Computed values

DFT-r2SCAN gives La4Rh3 (No. 220) a volumetric mass density of 7.90 g/cm3, a cohesive energy of 5.31 eV atom⁻¹ and a D(E_F) of 0.731 per eV per atom.
r2SCAN+rVV10 gives KMoO2F (No. 152) a volumetric mass density of 4.77 g/cm3, a formation energy ΔE_cp relative to the most competing phases of 78 meV per atom, a cohesive energy of 5.10 eV atom⁻¹ and a D(E_F) of 0.10 per eV per atom.
DFT-HSE06 gives Bi2MoO6 (No. 41) a volumetric mass density of 7.85 g/cm3 and a formation energy ΔE_cp relative to the most competing phases of -4 meV per atom. In the lab, Bi2MoO6 (γ, koechlinite, Pca21) shows a density of 8.26 g/cm³ (pycnometry).
DFT-r2SCAN predicts that HfZr3N4 (Pm-3m) has a volumetric mass density of 8.84 g/cm3, a formation energy ΔE_cp relative to the most competing phases of 40 meV per atom, a cohesive energy of 7.24 eV atom⁻¹ and a D(E_F) of 0.32 per eV per atom.
r2SCAN+U gives CaMnO3 (Pnma) a volumetric mass density of 4.61 g/cm3 and a formation energy ΔE_cp relative to the most competing phases of 12 meV per atom.
DFT-r2SCAN gives PbNd3Sn3TaO14 (No. 152) a volumetric mass density of 7.72 g/cm3 and a formation energy ΔE_cp relative to the most competing phases of 15 meV per atom.
r2SCAN+rVV10 gives LiLuMg18Se16S4 (No. 156) a volumetric mass density of 4.16 g/cm3, a formation energy ΔE_cp relative to the most competing phases of 26 meV per atom and a cohesive energy of 3.89 eV atom⁻¹.
r2SCAN+rVV10 gives LiIn4P3TeS (No. 44) a volumetric mass density of 4.57 g/cm3, a formation energy ΔE_cp relative to the most competing phases of 17 meV per atom and a cohesive energy of 3.41 eV atom⁻¹.
r2SCAN+rVV10 gives Sb2Te2Se (No. 164) a volumetric mass density of 6.11 g/cm3, a formation energy ΔE_cp relative to the most competing phases of -9 meV per atom and a cohesive energy of 2.85 eV atom⁻¹.
DFT-r2SCAN predicts that BaSrF (No. 129) has a volumetric mass density of 3.33 g/cm3, a formation energy ΔE_cp relative to the most competing phases of 65 meV per atom, a cohesive energy of 3.63 eV atom⁻¹ and a D(E_F) of 0.69 per eV per atom.
r2SCAN+rVV10 gives K2AgVSe4 (No. 70) a volumetric mass density of 4.01 g/cm3, a formation energy ΔE_cp relative to the most competing phases of 38 meV per atom and a cohesive energy of 3.55 eV atom⁻¹.
DFT-r2SCAN gives Na3HTe (No. 62) a volumetric mass density of 2.81 g/cm3, a formation energy ΔE_cp relative to the most competing phases of 65 meV per atom and a cohesive energy of 2.30 eV atom⁻¹.